Simulation summary

Na2SO3(11-22) slab [P-3] by r2SCAN+rVV10 (remark: perhaps lowered by a distortion) => surface energy 0.6 J m-2
Al4C3 [P-3m1], carriers: electrons by PBEsol, with HSE06's band energies => relative contribution of acoustic phonons to the resistivity for conduction electrons, to the nearest 5 per cent 5 %, electron density-of-states effective mass (HSE06) 0.58 mₑ
Tl4BaTe7 [C2] by r2SCAN+rVV10 => modulus of elasticity in shear 9 GPa, elastic modulus (E) 24 GPa
Ni3N(11-22) slab [P6322], NM calculation by r2SCAN => surface energy 1.8 J m-2